First-principles data

HSE06 gives quaternary Heusler MnCoNiSn (under biaxial strain of +1% in the (001) plane) a DOS near E_F (about ±0.2 eV) of 0.169 states/eV per atom, a spin polarization near the Fermi level of 46.54 %, a maximum local spin moment of 4.137 Bohr magnetons, an E(ε) − E(0) of 1.406 meV per atom and a mean in-plane normal stress in the tension-positive convention of 1.699 GPa.
r²SCAN+SOC predicts that Zr2Ir3Cd2 (R-3m) (-2.4% [1-100] uniaxial strain) has a DOS near E_F (about ±0.2 eV) of 0.458 states/eV per atom.
r²SCAN gives Pt3Ag2Cu (P-3m1) (-2% [11-20] uniaxial strain) a DOS near E_F (about ±0.2 eV) of 0.387 states/eV per atom, an E(ε) − E(0) of 4.961 meV per atom and a stress along the uniaxial loading direction (positive for tension) of -5.520 GPa.
MS-B86bl predicts that TiCrMo (Imma) has a DOS near E_F (about ±0.2 eV) of 0.577 states/eV per atom.
r²SCAN+SOC gives La3In2 (Immm) (under biaxial strain of -2.4% in the (010) plane) a DOS near E_F (about ±0.2 eV) of 0.736 states/eV per atom, an E(ε) − E(0) of 8.244 meV per atom and a mean in-plane normal stress in the tension-positive convention of -1.784 GPa.
SOGGA gives CaRhNiPb2 (I-4m2) a DOS near E_F (about ±0.2 eV) of 0.571 states/eV per atom.
mBEEF gives LaYCu2Al6 (Amm2) a DOS near E_F (about ±0.2 eV) of 0.252 states/eV per atom.
WC gives NiGe (P213) a DOS near E_F (about ±0.2 eV) of 0.413 states/eV per atom.
PBEsol gives Mg2ScPd (F-43m) a DOS near E_F (about ±0.2 eV) of 0.860 states/eV per atom, a Fermi velocity averaged over the Fermi surface of 3.551 10⁵ m/s, a Voigt–Reuss–Hill shear modulus of 26.52 GPa, an aggregate Young's modulus Y (VRH) of 71.17 GPa, an elastic stiffness c11 of 92.45 GPa and an elastic stiffness c12 of 66.25 GPa.
HSE06 predicts that Ir2Si (Fm-3m) has a DOS near E_F (about ±0.2 eV) of 0.607 states/eV per atom, a Fermi velocity averaged over the Fermi surface of 8.170 10⁵ m/s, a Voigt–Reuss–Hill shear modulus of 44.22 GPa, an aggregate Young's modulus Y (VRH) of 126.1 GPa, an elastic stiffness c11 of 522.7 GPa and an elastic stiffness c12 of 162.5 GPa.
HSE06+D3(BJ) gives Sn3S3Se2Te (P3m1) a DOS near E_F (about ±0.2 eV) of 0.296 states/eV per atom.
PBEsol predicts that MgCu4In (F-43m) has a DOS near E_F (about ±0.2 eV) of 0.453 states/eV per atom.